First-principles data

## (10-12)-oriented hexagonal ScWSi surface (P-62m, No. 189)
LDA results
work function: 3.83 eV

## NdMg5Ni (Cmcm), (010) surface, no spin
r2SCAN results
work function: 3.22 eV

## Zr2CoAl3 (R-3m), (12-32) surface
r2SCAN results
work function: 3.97 eV

## (001)-oriented monoclinic Ni3Bi2S2 surface (C2/m, No. 12), non-spin-polarized
r²SCAN+rVV10 results
work function: 4.50 eV

## (01-15)-oriented rhombohedral Y3ZrN4 surface (R-3m, No. 166)
r²SCAN+rVV10 results
work function: 2.35 eV

## (100)-oriented monoclinic BaAu2Zn3 surface (C2/m, No. 12)
r2SCAN results
work function: 3.12 eV

## (10-1)-oriented monoclinic Hf3NiSi3 surface (C2/m, No. 12), non-spin-polarized
r2SCAN results
work function: 3.67 eV

## cubic perovskite BaMoO3 (Pm-3m), (211) surface
r2SCAN results
work function: 3.31 eV

## (31-3)-oriented monoclinic In5Sn2Bi5 surface (C2/m, No. 12)
RPBE results
work function: 3.80 eV

## (112)-oriented orthorhombic NiGe2 surface (Cmce, No. 64), non-spin-polarized
RPBE results
work function: 4.45 eV

## (100)-oriented tetragonal Er4Sb3Se surface (I4/mmm, No. 139)
r²SCAN+rVV10 results
work function: 3.59 eV

## (103)-oriented tetragonal TbNi2Ge2 surface (I4/mmm, No. 139), non-spin-polarized
r2SCAN results
work function: 4.22 eV